GaSr3N3 (P6_3/m), Sr monovacancy (VSr) by r²SCAN with HSE06 band edges (remark: further charges may be stable) => (+3/+2) triple donor level above the valence band 0.15 eV, (+3/+2) triple donor level below the conduction band 1.27 eV, (+2/−1) transition level above the valence band 0.97 eV, (+2/−1) transition level below the conduction band 0.45 eV, (−1/−2) double acceptor level above the valence band 1.03 eV, (−1/−2) double acceptor level below the conduction band 0.40 eV
CsOH·3H2O (P2_1/c), Li in an interstitial position (Li(i)), in the growth limit that most favours this defect by r²SCAN+rVV10 with HSE06 band edges (remark: further charges may be stable) => formation energy in the +1 charge state with the Fermi level at the valence band maximum -2.45 eV, formation energy in the 0 charge state with the Fermi level at the valence band maximum 3.82 eV